Simulation summary

a freestanding ZrO₂ membrane with (010) faces and 6 cation layers, derived from the monoclinic P21/c polymorph (exchange of one O for 2 F on both faces, 1 per face per 27 Å² cell) was studied in one-shot HSE06 on r2SCAN+rVV10 orbitals and geometries (remark: not checked against measurements; the k-mesh can miss a band edge), where its ionisation energy (mean of both faces) equals 9.08 eV, its electron affinity (mean of both faces) equals 3.51 eV and its theoretical band gap (counting any surface states) equals 5.57 eV. Within HSE06 on r2SCAN+rVV10 geometries, a freestanding HfO₂ membrane with (111) faces and 2 cation layers, derived from the monoclinic P21/c polymorph (after adsorption of 4 H₂O per 49 Å² on each of the two surfaces) (remark: this method missed its lab check; sensitive to the arrangement of H; the k-mesh can miss a band edge) is found to have an ionisation energy (from the bulk band edge, mean of both faces) of 7.12 eV. a freestanding Hf₀.₅Zr₀.₅O₂ membrane with (-101) faces and 8 cation layers, derived from the monoclinic P21/c polymorph (alternating Hf/Zr planes, (1×2) surface cell, no adsorbates) was studied in r2SCAN+rVV10 (remark: not checked against measurements; the k-mesh can miss a band edge), where its ionisation energy (mean of both faces) equals 6.74 eV, its electron affinity (mean of both faces) equals 2.14 eV and its theoretical band gap (counting any surface states) equals 4.60 eV.